Relaxed structures from a DFT study of interstitial Be at the In core of the 90° Shockley partial in InP (F-43m)

They can include metastable forms and reference structures, such as a clean host or a free molecule. Learned potentials proposed many of the starting structures, and made any amorphous part.

The defect in the dipole's cell (BeIn288P288, charge +2), relaxed in r2SCAN:
577
Lattice="20.4103 -20.5032 0.021 22.9027 20.5032 -0.0398 0 0 16.707" pbc="T T T"
P 11.415 -10.67 0.018
In 21.085 -9.822 0.004
P 21.137 -7.261 0.002
P 28.303 -7.266 0.006
In 8.94 -6.392 0.005
In 23.546 -6.395 0.003
In 30.703 -6.432 0.028
P 30.784 -3.868 0.012
P 37.691 -3.937 0
P 23.697 -3.835 -0.003
In 18.942 -2.989 -0.003
In 26.105 -2.959 -0.007
P 19.378 -0.454 -0.007
P 3.521 -0.447 0.038
P 36.874 2.933 -0.009
P 22.072 2.992 -0.005
P 14.978 3.141 0.017
In 17.383 3.917 0.014
In 24.493 3.867 -0.009
P 10.26 6.364 -0.001
P 17.433 6.449 0.015
P 24.597 6.421 -0.003
P 31.882 6.359 0.038
In 12.648 7.226 -0.01
In 34.305 7.247 -0.009
In 19.832 7.286 0.004
In 27.019 7.263 0.001
P 12.642 9.765 0.001
P 19.835 9.832 0.008
P 27.049 9.824 -0.007
In 15.035 10.616 0.04
In 22.233 10.692 -0.007
In 29.468 10.674 0.004
P 22.178 13.248 -0.015
P 29.432 13.238 -0.022
In 17.388 14.019 -0.001
In 24.581 14.1 -0.025
In 19.636 17.489 -0.033
In 14.839 0.621 0.128
In 31.867 3.779 0.113
P 15.002 13.163 0.094
In 33.187 -3.089 0.29
P 33.936 -0.618 0.901
In 12.233 0.507 1.021
P 36.009 -0.632 1.741
P 12.74 -3.689 1.937
In 12.668 -6.294 2.033
P 30.055 -0.5 2.008
In 25.398 0.448 1.994
In 40.848 0.447 2.035
In 6.708 3.924 2.032
In 9.044 7.291 2.032
In 23.221 17.508 2.044
P 22.846 20.056 2.041
P 17.618 -17.509 2.086
In 20.025 -16.646 2.091
P 19.906 -14.093 2.091
P 27.065 -14.043 2.073
In 15.026 -13.268 2.096
In 22.308 -13.235 2.092
P 15.035 -10.686 2.09
P 22.282 -10.68 2.089
P 29.446 -10.678 2.084
In 31.857 -9.898 2.095
In 10.214 -9.772 2.111
In 17.462 -9.829 2.094
In 24.677 -9.813 2.092
P 31.845 -7.364 2.098
P 17.52 -7.26 2.097
P 24.72 -7.261 2.089
P 10.232 -7.179 2.092
In 19.947 -6.408 2.093
In 27.121 -6.421 2.09
P 27.229 -3.864 2.079
P 5.212 -3.821 2.093
P 20.105 -3.846 2.096
In 36.515 -3.145 2.103
In 15.287 -2.957 2.054
In 22.532 -2.967 2.083
In 29.626 -3.04 2.096
In 7.628 -2.931 2.114
P 15.944 -0.462 2.131
P 22.955 -0.427 2.063
In 4.745 0.438 2.102
In 18.328 0.432 2.118
P 4.365 2.982 2.068
P 18.508 2.987 2.094
P 25.71 2.994 2.066
In 35.542 3.718 2.078
In 28.166 3.825 2.075
In 13.745 3.863 2.126
In 20.91 3.861 2.089
P 35.505 6.316 2.067
P 13.802 6.404 2.101
P 21.003 6.414 2.092
P 28.242 6.393 2.083
In 16.217 7.233 2.105
In 30.676 7.237 2.131
In 23.407 7.282 2.088
P 16.228 9.78 2.123
P 23.434 9.84 2.084
P 30.705 9.821 2.094
In 18.622 10.649 2.098
In 25.845 10.696 2.08
P 18.578 13.202 2.097
P 25.807 13.258 2.068
In 20.965 14.079 2.076
In 28.221 14.119 2.068
P 20.835 16.636 2.056
In 34.225 -6.54 2.226
P 7.203 -0.388 2.202
P 11.335 2.845 2.152
P 33.033 2.883 2.251
P 34.167 -4.003 2.411
In 32.357 0.414 2.651
Be 10.872 1.087 3.354
P 12.3 -0.375 3.819
In 28.836 0.428 4.04
In 37.085 0.426 3.989
P 13.863 -7.18 4.144
In 11.572 -2.907 4.086
P 26.451 -0.44 4.133
P 39.567 -0.438 4.052
In 1.137 0.436 4.146
P 36.847 2.969 4.147
In 39.284 3.838 4.127
P 10.256 6.558 4.145
P 24.44 16.651 4.136
In 19.639 17.526 4.132
P 21.22 -17.518 4.178
In 23.609 -16.648 4.183
P 16.273 -14.104 4.177
P 23.497 -14.098 4.182
In 18.691 -13.247 4.178
In 25.883 -13.232 4.182
P 11.42 -10.68 4.191
P 18.676 -10.687 4.176
P 25.848 -10.687 4.18
In 28.246 -9.867 4.178
In 13.832 -9.772 4.168
In 21.088 -9.83 4.178
P 21.142 -7.272 4.176
P 28.25 -7.329 4.18
In 30.662 -6.592 4.192
In 16.317 -6.374 4.179
In 23.546 -6.401 4.176
In 9.024 -6.266 4.183
P 30.643 -4.07 4.169
P 37.705 -3.904 4.205
P 16.44 -3.805 4.186
P 23.69 -3.845 4.169
P 9.039 -3.645 4.176
In 3.937 -2.988 4.175
In 18.914 -2.972 4.179
In 26.097 -2.986 4.165
P 3.55 -0.444 4.163
P 19.375 -0.439 4.245
In 21.81 0.441 4.182
In 14.749 0.451 4.163
In 8.44 0.682 4.204
P 29.358 2.948 4.185
P 14.938 2.994 4.176
P 22.088 2.991 4.172
P 7.824 3.165 4.165
In 17.344 3.852 4.18
In 24.51 3.86 4.159
In 10.17 4.062 4.224
P 17.405 6.4 4.192
P 24.615 6.422 4.168
P 31.878 6.351 4.243
In 34.308 7.233 4.161
In 12.675 7.309 4.185
In 19.807 7.259 4.179
In 27.035 7.281 4.168
P 12.645 9.837 4.183
P 19.826 9.81 4.181
P 27.077 9.851 4.164
In 15.056 10.622 4.218
In 22.223 10.681 4.172
In 29.499 10.728 4.173
P 22.175 13.237 4.163
P 29.503 13.314 4.152
In 17.396 14.045 4.19
In 24.576 14.095 4.154
In 31.851 3.771 4.333
P 15.028 13.156 4.268
In 32.929 -3.126 4.491
P 32.257 -0.637 5.128
In 11.03 0.622 5.913
P 30.179 -0.633 5.951
P 36.124 -0.502 6.135
In 40.82 0.435 6.141
In 12.668 -6.307 6.25
P 12.74 -3.703 6.24
In 29.587 -3.126 6.242
In 7.627 -2.905 6.245
P 7.15 -0.367 6.184
In 4.717 0.444 6.232
P 11.418 3.113 6.23
In 28.131 3.856 6.247
P 25.811 13.255 6.24
In 20.974 14.096 6.249
In 28.225 14.119 6.236
P 20.837 16.654 6.223
In 23.224 17.523 6.222
P 22.854 20.073 6.183
P 17.597 -17.517 6.259
In 20.012 -16.659 6.264
P 19.898 -14.102 6.269
P 27.071 -14.032 6.289
In 15.068 -13.224 6.265
In 22.302 -13.245 6.273
P 15.051 -10.655 6.252
P 22.275 -10.689 6.27
P 29.448 -10.658 6.278
In 31.857 -9.869 6.3
In 10.216 -9.775 6.277
In 17.478 -9.817 6.262
In 24.671 -9.821 6.268
P 17.532 -7.256 6.254
P 24.707 -7.271 6.268
P 31.847 -7.334 6.305
P 10.23 -7.181 6.271
In 19.958 -6.407 6.262
In 27.111 -6.449 6.272
P 20.112 -3.851 6.256
P 27.194 -3.897 6.265
P 5.219 -3.82 6.254
In 22.537 -2.976 6.26
In 36.508 -3.049 6.276
In 15.258 -2.92 6.291
P 22.961 -0.438 6.266
In 18.12 0.435 6.304
In 25.369 0.461 6.25
P 4.369 2.99 6.256
P 18.486 2.978 6.271
P 25.691 3.005 6.258
In 20.899 3.847 6.258
In 35.636 3.843 6.277
In 6.71 3.935 6.295
In 13.843 3.896 6.276
P 13.836 6.436 6.263
P 20.999 6.406 6.264
P 28.232 6.416 6.264
P 35.555 6.404 6.252
In 9.049 7.311 6.266
In 16.24 7.259 6.288
In 23.406 7.274 6.255
In 30.663 7.264 6.306
P 16.243 9.802 6.306
P 23.436 9.834 6.257
P 30.699 9.84 6.267
In 18.638 10.654 6.272
In 25.848 10.691 6.252
P 18.595 13.203 6.269
In 34.239 -6.527 6.373
P 15.637 -0.375 6.389
P 33.218 2.939 6.432
P 34.192 -3.985 6.488
In 33.846 0.464 6.823
P 10.524 -0.487 8.105
In 29.137 0.434 8.194
In 37.362 0.404 8.166
In 13.84 -9.803 8.345
P 13.892 -7.227 8.315
In 16.335 -6.401 8.344
P 16.486 -3.843 8.336
In 11.284 -2.976 8.257
In 18.936 -2.988 8.347
In 26.108 -2.962 8.348
P 19.361 -0.452 8.336
P 39.749 -0.454 8.272
P 26.651 -0.435 8.263
In 1.145 0.43 8.322
In 21.771 0.445 8.327
P 36.876 2.935 8.344
P 7.918 3.019 8.34
P 29.391 2.976 8.314
In 24.492 3.868 8.344
In 39.288 3.853 8.321
P 24.598 6.423 8.35
P 10.253 6.463 8.334
In 34.305 7.248 8.344
P 27.051 9.829 8.346
In 22.241 10.699 8.346
P 29.437 13.248 8.333
P 22.188 13.256 8.338
In 24.592 14.11 8.329
P 24.463 16.668 8.309
In 19.64 17.494 8.319
P 21.214 -17.523 8.352
In 23.601 -16.651 8.366
P 16.277 -14.091 8.358
P 23.505 -14.094 8.36
In 18.695 -13.238 8.359
In 25.878 -13.181 8.366
P 11.415 -10.669 8.371
P 18.674 -10.676 8.356
P 25.869 -10.638 8.361
In 21.088 -9.822 8.359
In 28.273 -9.809 8.368
P 21.14 -7.263 8.357
P 28.304 -7.259 8.365
In 8.945 -6.379 8.361
In 23.549 -6.397 8.359
In 30.705 -6.429 8.384
P 30.785 -3.865 8.366
P 37.695 -3.928 8.353
P 8.85 -3.814 8.351
P 23.699 -3.837 8.352
In 3.968 -2.973 8.352
P 3.596 -0.426 8.351
In 8.139 0.458 8.373
P 22.072 2.992 8.35
P 15.008 3.11 8.369
In 10.273 3.93 8.37
In 17.388 3.912 8.364
P 17.445 6.45 8.371
P 31.881 6.36 8.391
In 12.657 7.27 8.355
In 19.84 7.29 8.356
In 27.019 7.267 8.354
P 12.65 9.803 8.353
P 19.844 9.838 8.362
In 15.046 10.636 8.395
In 29.47 10.681 8.357
P 15.008 13.18 8.447
In 17.394 14.029 8.352
In 14.558 0.597 8.54
In 31.867 3.78 8.467
In 33.187 -3.086 8.644
P 33.936 -0.616 9.256
In 12.081 0.598 9.825
P 36.01 -0.63 10.093
P 12.762 -3.736 10.279
In 25.398 0.448 10.342
P 17.62 -17.508 10.438
In 20.027 -16.647 10.442
P 19.908 -14.094 10.444
P 27.075 -14.046 10.434
In 15.026 -13.268 10.447
In 22.311 -13.237 10.448
P 15.033 -10.687 10.44
P 22.283 -10.681 10.445
In 17.461 -9.828 10.444
P 17.518 -7.26 10.444
P 24.721 -7.261 10.447
P 10.228 -7.181 10.447
In 19.945 -6.407 10.444
In 12.672 -6.32 10.378
P 27.23 -3.867 10.436
P 20.102 -3.846 10.445
In 22.528 -2.966 10.434
In 15.288 -2.934 10.404
P 30.055 -0.501 10.362
P 22.956 -0.427 10.404
In 40.861 0.449 10.377
P 4.38 2.981 10.427
P 11.425 3.025 10.421
P 18.508 2.985 10.449
P 25.708 2.994 10.42
In 35.542 3.718 10.431
In 28.164 3.825 10.428
In 6.73 3.918 10.409
In 20.904 3.859 10.444
In 13.783 3.952 10.428
P 35.505 6.316 10.419
P 21.005 6.414 10.446
P 28.241 6.392 10.436
In 9.056 7.292 10.421
In 23.407 7.283 10.442
P 23.435 9.841 10.438
P 30.702 9.82 10.446
In 25.846 10.697 10.435
P 18.587 13.217 10.45
P 25.81 13.259 10.423
In 20.973 14.089 10.429
In 28.224 14.121 10.426
P 20.841 16.644 10.408
In 23.226 17.514 10.396
P 22.865 20.062 10.366
P 29.449 -10.676 10.45
In 31.858 -9.892 10.456
In 10.211 -9.771 10.464
In 24.68 -9.813 10.454
P 31.846 -7.358 10.455
In 27.123 -6.424 10.453
P 5.221 -3.819 10.451
In 36.516 -3.142 10.456
In 29.627 -3.042 10.452
In 7.641 -2.928 10.481
P 15.914 -0.444 10.452
In 4.761 0.435 10.464
In 18.29 0.43 10.453
P 13.842 6.479 10.454
In 30.674 7.237 10.484
In 16.249 7.272 10.458
P 16.246 9.812 10.477
In 18.639 10.667 10.451
In 34.226 -6.536 10.582
P 7.216 -0.386 10.565
P 33.033 2.883 10.604
P 34.167 -4 10.766
In 32.357 0.414 11.006
P 12.344 -0.448 12.189
In 37.09 0.426 12.34
In 11.635 -2.909 12.431
P 39.574 -0.437 12.395
In 28.834 0.427 12.393
P 21.215 -17.52 12.53
In 23.606 -16.654 12.535
P 16.271 -14.103 12.53
P 23.5 -14.102 12.536
In 18.69 -13.247 12.529
In 25.889 -13.24 12.54
P 11.418 -10.684 12.543
P 18.672 -10.686 12.528
P 25.851 -10.693 12.539
In 28.253 -9.882 12.55
In 13.832 -9.78 12.521
In 21.085 -9.829 12.531
P 21.138 -7.27 12.528
P 28.252 -7.341 12.542
P 13.863 -7.193 12.497
In 16.314 -6.378 12.528
In 23.542 -6.399 12.53
In 9.025 -6.252 12.538
P 30.643 -4.074 12.525
P 16.439 -3.812 12.53
P 23.687 -3.843 12.522
P 9.063 -3.639 12.537
In 3.931 -2.997 12.528
In 18.909 -2.973 12.528
In 26.094 -2.984 12.519
P 3.526 -0.454 12.502
P 26.448 -0.439 12.484
In 1.122 0.434 12.491
In 14.73 0.409 12.524
In 21.818 0.441 12.523
P 29.357 2.947 12.538
P 14.922 2.974 12.495
P 22.085 2.992 12.527
P 36.847 2.968 12.5
P 7.867 3.114 12.506
In 17.316 3.839 12.526
In 39.284 3.839 12.479
In 10.258 3.939 12.523
In 24.506 3.86 12.513
P 17.408 6.392 12.543
P 24.614 6.421 12.522
P 10.259 6.474 12.504
In 34.307 7.231 12.514
In 12.653 7.295 12.539
In 19.806 7.254 12.532
In 27.034 7.279 12.521
P 12.641 9.828 12.541
P 19.826 9.807 12.535
P 27.077 9.849 12.518
In 22.222 10.677 12.526
In 29.498 10.726 12.526
P 22.171 13.234 12.517
P 29.505 13.31 12.507
In 17.395 14.045 12.544
In 24.572 14.09 12.508
P 24.433 16.645 12.489
In 19.639 17.526 12.483
In 30.662 -6.596 12.552
P 37.705 -3.904 12.558
P 19.391 -0.443 12.564
P 31.877 6.35 12.595
In 15.051 10.618 12.572
P 15.027 13.154 12.623
In 8.322 0.595 12.687
In 31.85 3.77 12.686
In 32.929 -3.128 12.847
P 32.256 -0.638 13.483
In 10.814 0.567 13.918
P 30.177 -0.633 14.305
P 36.127 -0.505 14.486
In 40.812 0.432 14.493
P 22.843 20.069 14.533
P 17.592 -17.519 14.612
In 20.005 -16.659 14.616
P 19.894 -14.103 14.621
P 27.074 -14.063 14.641
In 15.067 -13.223 14.621
In 22.298 -13.245 14.622
P 15.049 -10.654 14.61
P 22.271 -10.689 14.622
P 29.454 -10.712 14.64
In 10.214 -9.778 14.629
In 17.476 -9.817 14.616
In 24.667 -9.822 14.619
P 17.528 -7.256 14.607
P 24.704 -7.271 14.621
P 10.228 -7.188 14.623
In 19.954 -6.406 14.616
In 27.108 -6.448 14.625
In 12.67 -6.324 14.607
P 5.194 -3.854 14.606
P 27.192 -3.896 14.618
P 20.109 -3.849 14.608
P 12.747 -3.734 14.608
In 29.585 -3.126 14.596
In 36.507 -3.053 14.63
In 15.257 -2.951 14.643
In 22.534 -2.974 14.613
In 7.601 -2.939 14.595
P 6.972 -0.447 14.613
P 22.96 -0.437 14.617
In 4.602 0.424 14.623
In 18.191 0.432 14.636
In 25.368 0.461 14.603
P 4.36 2.98 14.607
P 11.422 2.988 14.591
P 18.476 2.982 14.625
P 25.69 3.005 14.611
In 20.89 3.846 14.612
In 35.636 3.842 14.63
In 6.719 3.898 14.606
In 13.8 3.858 14.582
In 28.131 3.855 14.6
P 13.83 6.406 14.608
P 20.995 6.403 14.62
P 28.231 6.414 14.617
P 35.554 6.403 14.605
In 9.069 7.242 14.617
In 16.228 7.247 14.629
In 23.403 7.268 14.609
P 23.429 9.826 14.612
P 30.698 9.836 14.621
In 18.631 10.647 14.623
In 25.841 10.678 14.605
P 18.589 13.196 14.622
P 25.797 13.238 14.594
In 20.968 14.091 14.602
In 28.209 14.094 14.587
P 20.83 16.649 14.576
In 23.216 17.519 14.574
In 31.851 -9.887 14.657
P 31.845 -7.349 14.663
In 34.236 -6.535 14.727
P 15.737 -0.417 14.701
In 30.662 7.261 14.659
P 16.236 9.791 14.658
P 34.191 -3.992 14.843
P 33.218 2.938 14.785
In 33.848 0.463 15.175
P 10.492 -0.514 16.267
In 29.135 0.436 16.547
In 37.362 0.401 16.521
In 11.255 -2.969 16.586
P 39.748 -0.457 16.629
P 26.648 -0.432 16.617
P 21.204 -17.523 16.706
In 23.592 -16.651 16.708
P 16.275 -14.092 16.713
P 23.498 -14.095 16.711
In 18.694 -13.238 16.713
In 25.874 -13.188 16.703
P 18.672 -10.676 16.71
P 25.867 -10.645 16.708
In 13.838 -9.8 16.707
In 28.272 -9.817 16.707
P 13.889 -7.222 16.684
In 16.336 -6.408 16.702
P 8.834 -3.833 16.703
P 16.491 -3.849 16.696
In 3.952 -2.986 16.699
In 1.093 0.427 16.695
In 8.123 0.396 16.693
In 21.786 0.444 16.687
P 7.866 2.961 16.685
P 29.392 2.977 16.667
In 10.222 3.812 16.678
In 39.286 3.852 16.676
P 24.447 16.656 16.662
